RuIr3 (space group R-3m), (11-20) surface, 8.1 Å film by DFT (LDA) => work function 4.57 eV
TiNb2Mo3(110) (space group Amm2, No. 38), 7.8 Å film by vdW-DF3-opt2 => work function 4.10 eV
MgYPt2Si2(11-20) (space group P-3m1, No. 164), 10.5 Å film by v2-sregTM => work function 4.26 eV
RhAu4, slab model of the (101) surface, about 10 Å thick ({531} on the underlying cubic axes), with Pt for the outermost Au by DFT-HSE06 => work function 5.47 eV
Pd8SbP2(100) (space group C2/m, No. 12), 7.1 Å film by DFT-HSE06 => work function 4.74 eV
Ir2Rh(001) (space group Immm, No. 71), 4.0 Å film by DFT-HSE06 => work function 4.61 eV
Sr4IrAu (space group P4/mmm), (101) surface, 16.9 Å film by DFT (LDA) => work function 1.50 eV
Sc6Ge2PTe3 (space group C2/m), (010) surface, 11.8 Å film by DFT-PBEsol => work function 4.03 eV
RuIn3 (space group Pnma), (100) surface, 10.9 Å film by HISS => work function 4.26 eV
Ti2NiAl(100) (space group I4/mmm, No. 139), 8.2 Å film by DFT-HSE06 => work function 4.23 eV
VWGeSi3 (space group P4mm), (110) surface, 6.8 Å film by DFT-HSE06 => work function 4.27 eV
Nb3WMo8(001) (space group Immm, No. 71), 9.5 Å film by HSEsol => work function 4.14 eV
ZnAl3(010) (space group C2/m, No. 12), 5.6 Å film by DFT-HSE06 => work function 4.33 eV
WMoIrAg (space group Pmm2), (010) surface, 15.7 Å film by v2-sregTM => work function 4.98 eV
KCoCl3, slab model of the (10-10) surface, about 12 Å thick (on the ordered crystal's own axes), with Na for the outermost K by DFT-PBEsol => work function 5.18 eV
TiRhCoSn(110) (space group F-43m, No. 216), 6.5 Å film by DFT (LDA) (remark: not the ground state) => work function 4.34 eV